crystal  system  functional  remark  result
hexagonal praseodymium (0001)/orthorhombic aluminum tantalate (010) contact  -  r²SCAN+rVV10 with HSE06 band edges  this method failed a lab check: a barrier's change between two metals on one substrate; 4f levels left out  n-type Schottky barrier 0.57 eV; p-type Schottky barrier 4.42 eV
junction between AlₓGa₁₋ₓAs (x = 0.9375) and InₓGa₁₋ₓAs (x = 0.25), coherently strained to (001)-oriented GaAs  -  HSE06 + SOC  -  CBO (In₀.₂₅Ga₀.₇₅As relative to Al₀.₉₃₇₅Ga₀.₀₆₂₅As) -0.381 eV; VBO (Al₀.₉₃₇₅Ga₀.₀₆₂₅As relative to In₀.₂₅Ga₀.₇₅As) -0.638 eV; calculated Eg(Al₀.₉₃₇₅Ga₀.₀₆₂₅As) 1.968 eV; calculated Eg(In₀.₂₅Ga₀.₇₅As) 0.950 eV
rhombohedral Bi₄Te₃ (101̄1) covered by fcc palladium (100)  -  r²SCAN+rVV10  -  minimum interfacial distance 2.53 Å; interface dipole Δ 0.59 eV
C in place of As at the interface of Al0.25Ga0.75As on GaAs(001)  0.78×10¹⁴ per cm²  r2SCAN meta-GGA  -  segregation energy from bulk GaAs -0.12 eV; segregation energy from bulk Al₀.₂₅Ga₀.₇₅As -0.04 eV
interface between molybdenum (110) and gallium phosphate (011̄2) (berlinite structure)  -  r²SCAN+rVV10  -  equilibrium interface separation deq 1.31 Å
crystalline TcW on amorphous ZrO2 with 4.5 O/nm² between them  -  r2SCAN meta-GGA  a learned potential made the glass  work function of the separated electrode 5.624 eV; work of adhesion Wad for rigid separation 3.828 J m-2
orthorhombic scandium monosilicide (010)/trigonal lanthanum oxide (011̄1) contact  -  r²SCAN+rVV10 with HSE06 band edges  this method failed a lab check: a barrier's change between two metals on one substrate  n-type Schottky barrier 0.58 eV; p-type Schottky barrier 4.70 eV
cubic iridium (111) covered by tetragonal iron platinum (101)  -  r²SCAN+rVV10  -  interfacial work of separation 4.95 J m-2; minimum interfacial distance 2.67 Å; contact potential difference Φ(FePt) − Φ(Ir) -0.84 eV
Zr₂Ag contact on beryllium telluride (001)  -  r2SCAN meta-GGA  -  interfacial energy σ 0.10 J m-2
Pnma Nb2C(100) on R-3m KSmS2(10-11)  -  r²SCAN+rVV10  this method failed a lab check: work of separation  interfacial work of separation 1.42 J m-2
4H-SiC–a-Ba₀.₅Ta₀.₅O₁.₂₇N₀.₃₂ interface  -  r²SCAN with hybrid band edges  a learned potential made the glass; this method failed a lab check: barrier for electrons  conduction band offset (CBO, Ba₀.₅Ta₀.₅O₁.₂₇N₀.₃₂ relative to 4H-SiC) 0.521 eV
interface between ruthenium aluminide (110) and tantalum pentoxide (111) (B-type pentoxide structure)  -  r²SCAN+rVV10  -  equilibrium interface separation deq 1.55 Å
Pmc21 InGaN2(010) [wurtzite (10-10)] on P-3m1 Tm2O2S(0001)  -  r²SCAN+rVV10  -  interfacial work of separation 1.35 J m-2; minimum interfacial distance 2.24 Å; interface dipole Δ 0.37 eV
fcc lead (111) covered by hexagonal Pm (0001)  -  r²SCAN+rVV10  -  interfacial work of separation 1.87 J m-2; minimum interfacial distance 3.17 Å; contact potential difference Φ(Pm) − Φ(Pb) -0.30 eV
F-43m NiMnSb(110) on F-43m GaSb(110)  -  r²SCAN+rVV10  -  minimum interfacial distance 2.51 Å; interface dipole Δ 0.15 eV
CsCl-type NdCd (100)/zircon-type hafnium silicate (101) contact  -  r²SCAN+rVV10 with HSE06 band edges  this method failed a lab check: a barrier's change between two metals on one substrate; 4f levels left out  n-type Schottky barrier 1.87 eV; p-type Schottky barrier 5.42 eV
Hf2Pd on H-terminated diamond(110)  -  r2SCAN meta-GGA  -  interfacial energy σ 0.39 J m-2
hexagonal LaGa₂ (101̄1)/cubic indium phosphide (110) contact  -  r²SCAN+rVV10 with HSE06 band edges  this method failed a lab check: a barrier's change between two metals on one substrate  n-type Schottky barrier 0.03 eV; p-type Schottky barrier 1.36 eV
1L-ZrSe₂ supported on platinum (111)  -  r²SCAN+rVV10 with HSE06 band edges  the sheet didn't stay whole; this method failed a lab check: a barrier's change between two contacts, against spectra  n-type Schottky barrier 0.506 eV; p-type Schottky barrier 0.536 eV
I-42m Cu2HgGeS4(001) on Pm-3m SrTiO3(100)  -  r²SCAN+rVV10  -  interfacial work of separation 0.87 J m-2; minimum interfacial distance 1.93 Å; interface dipole Δ -0.21 eV
tetragonal strontium hydride bromide (001) covered by orthorhombic cobalt monoboride (110)  -  r²SCAN+rVV10  this method failed a lab check: work of separation  interfacial work of separation 0.48 J m-2
L12 NbIr₃ (110) covered by C49 zirconium disilicide (001)  -  r²SCAN+rVV10  -  interfacial work of separation 4.60 J m-2; minimum interfacial distance 2.29 Å; contact potential difference Φ(ZrSi₂) − Φ(NbIr₃) -0.08 eV
gallium nitride–a-Zr₀.₆Ta₀.₄O₂.₂ interface  -  dielectric-dependent PBE0  a learned potential made the glass  calculated dielectric film band gap (Eg) 5.487 eV
gallium nitride–a-Hf₀.₇B₀.₃O₁.₅₉N₀.₁₈ interface  -  r²SCAN with hybrid band edges  a learned potential made the glass  valence band offset (VBO, hole barrier) 0.569 eV
P63/mmc Zr(10-10) on Pnma Ca2GeO4(100)  -  r²SCAN+rVV10  this method failed a lab check: work of separation  interfacial work of separation 1.57 J m-2
HfRh₃ contact on O-terminated diamond (100)  -  r²SCAN with HSE06 band edges  this method failed its lab check  n-type Schottky barrier 3.28 eV; p-type Schottky barrier 2.02 eV
1T-PtTe₂ (0001)/orthorhombic magnesium heptaboride (001) contact  -  r²SCAN+rVV10 with HSE06 band edges  this method failed a lab check: a barrier's change between two metals on one substrate  n-type Schottky barrier 0.63 eV; p-type Schottky barrier 1.53 eV
titanium dioxide (100) [P4₂/mnm] covered by trigonal Sb₂Te (0001)  -  r²SCAN+rVV10  -  minimum interfacial distance 2.95 Å; interface dipole Δ -1.30 eV
Pt_Au at the Au(001)/InP(001) interface  impurity sheet density 0.72×10¹⁴ cm⁻²  r2SCAN meta-GGA  an idealized interface; this method failed its lab check on Si and Ge  ΔE_seg (bulk Au → interface) -0.17 eV; n-type SBH modulation by the interfacial dopant, relative to the undoped contact 0.02 eV
holmium contact on zinc telluride (110)  -  r2SCAN meta-GGA  -  interfacial energy σ -2.28 J m-2
Pnnm NiSb2(010) on P63/mmc WS2(0001)  -  r²SCAN+rVV10  -  minimum interfacial distance 3.13 Å; interface dipole Δ -0.07 eV
rhenium contact on Ga₂AsSb (110)  -  r²SCAN with HSE06 band edges  this method failed a lab check: a barrier's change between two contacts on one III–V crystal; this method failed a lab check: a barrier's change between two nitrides or other such compounds on Si or Ge  n-type Schottky barrier 0.02 eV; p-type Schottky barrier 0.39 eV